crystal	space group	theory	energy of formation [eV per atom]
Pb4CdS4Se	R3m	HSE06	-0.56
Al7PBi2Sb4	R3m	PET-OMAD-S (machine-learned potential)	-0.07
RhLiRb2F6	Fm-3m	PET-MAD-S 1.6 (machine-learned potential)	-2.68
SrB2PbO6	R-3	HSE06	-2.25